DFT results

We ran MACE-MPA-0 (machine-learned potential) on the (001) surface of β-GaAlO3 (C2/m) (5.6 Å film) and found that its surface energy is 1.76 J/m². We ran DFT-PBEsol on TaNb3As2P2 (Cm) and found that its density of states within about 0.4 eV of the Fermi level is 0.253 states/eV per atom. We ran DFT-PBE on the (0001) surface of Pt2Si3 (P63/mmc) (6.1 Å film) and found that its work function is 4.21 eV. When an Al dopant on a Mn site in KMn2As2 (I4/mmm) (site fraction 1/10) is calculated with DFT (LDA) (remark: doubtful), the density of states within about 0.4 eV of the Fermi level is 0.489 states/eV per atom and the spin polarisation near the Fermi level is 14.96 %.